First-principles data

| Crystal | Case | Theory | Remark | Result |
|---|---|---|---|---|
| gaseous MoHClI4 | - | ωB97X-D3(BJ) | - | dipole moment 1.86 D |
| gaseous CoCp(CO)(OH2) | - | PBE0-D3(BJ) | a ground state's spin is unsure | dipole moment 3.75 D; HOMO energy, E_HOMO -5.29 eV; theoretical E_gap (HOMO-LUMO) 4.25 eV; zero-point vibrational energy 303.6 kJ mol⁻¹; standard molar entropy at 298 K 439 J/(mol K); strongest infrared absorption peak, harmonic wavenumber 2088 1/cm |
| gaseous Nb(NH2)3 | name: triamidoniobium | ωB97M-V without VV10//ωB97X-D3(BJ) | - | dipole moment 0.46 D |
| pair of neutral Mg and Cs atoms in vacuum | for the lowest state found, signed by the polarity of the cesium end | scalar-relativistic r2SCAN | - | dipole moment at R = 1.8 Å 6.45 D; dipole moment at R = 2 Å 6.83 D; dipole moment at R = 2.2 Å 7.06 D; dipole moment at R = 2.4 Å 7.20 D; dipole moment at R = 2.6 Å 7.35 D; dipole moment at R = 2.8 Å 7.58 D |
| gaseous Ga(EtCp)Me2 | name: (ethylcyclopentadienyl)dimethylgallium | ωB97M-V without VV10//ωB97X-D3(BJ) | - | dipole moment 0.78 D |
| gaseous SiH2ClN(C(CH3)(NCH(CH3)2))(CH(CH3)2) | - | ωB97X-D3(BJ) | - | dipole moment 6.45 D |
| pair of neutral Ni and Br atoms in vacuum | for the lowest state found, signed by the polarity of the bromine end | scalar-relativistic r2SCAN | - | dipole moment at R = 2 Å -3.52 D |
| gaseous CH2FCF2 | name: 1,1,2-trifluoroethyl radical | ωB97M-V without VV10//ωB97X-D3(BJ) | - | dipole moment 2.10 D |
| pair of neutral Na and P atoms in vacuum | for the lowest state found, signed by the polarity of the phosphorus end | scalar-relativistic r2SCAN | - | dipole moment at R = 1.4 Å -5.31 D; dipole moment at R = 1.5 Å -5.33 D; dipole moment at R = 1.6 Å -5.04 D; dipole moment at R = 1.8 Å -5.88 D; dipole moment at R = 2 Å -6.49 D; dipole moment at R = 2.2 Å -6.34 D |
| gaseous VOF | name: fluorooxovanadium | ωB97M-V without VV10//ωB97X-D3(BJ) | - | dipole moment 2.81 D |
| gaseous Zn(thd)2 | thd: 2,2,6,6-tetramethyl-3,5-heptanedionato | PBE0-D3(BJ) | - | dipole moment 0.01 D; HOMO energy, E_HOMO -6.59 eV; theoretical E_gap (HOMO-LUMO) 5.38 eV; zero-point vibrational energy 1483.8 kJ mol⁻¹; standard molar entropy at 298 K 820 J/(mol K); strongest infrared absorption peak, harmonic wavenumber 1627 1/cm |
| gaseous Te(SiMe3)Cl | - | PBE0-D3(BJ) | - | dipole moment 3.24 D; HOMO energy, E_HOMO -6.19 eV; theoretical E_gap (HOMO-LUMO) 3.90 eV; zero-point vibrational energy 295.9 kJ mol⁻¹; standard molar entropy at 298 K 434 J/(mol K); strongest infrared absorption peak, harmonic wavenumber 860 1/cm |
| gaseous [BMe2Cl]2 | - | PBE0-D3(BJ) | - | dipole moment 0.09 D; HOMO energy, E_HOMO -8.29 eV; theoretical E_gap (HOMO-LUMO) 7.50 eV; zero-point vibrational energy 411.3 kJ mol⁻¹; standard molar entropy at 298 K 497 J/(mol K); strongest infrared absorption peak, harmonic wavenumber 1102 1/cm |
| pair of neutral Na and Ru atoms in vacuum | for the lowest state found, signed by the polarity of the ruthenium end | scalar-relativistic r2SCAN | - | dipole moment at R = 0.5 Å 1.83 D; dipole moment at R = 0.6 Å 2.10 D; dipole moment at R = 0.7 Å 0.31 D; dipole moment at R = 0.8 Å -0.82 D; dipole moment at R = 0.9 Å -2.14 D; dipole moment at R = 1 Å -2.57 D |
| gaseous ZnMe(SiH3) | name: methyl(silyl)zinc | ωB97M-V without VV10//ωB97X-D3(BJ) | - | dipole moment 0.89 D |
| gaseous ZnCl(OH) | - | PBE0-D3(BJ) | - | dipole moment 1.59 D; HOMO energy, E_HOMO -8.69 eV; theoretical E_gap (HOMO-LUMO) 7.23 eV; zero-point vibrational energy 36.7 kJ mol⁻¹; standard molar entropy at 298 K 288 J/(mol K); strongest infrared absorption peak, harmonic wavenumber 717 1/cm |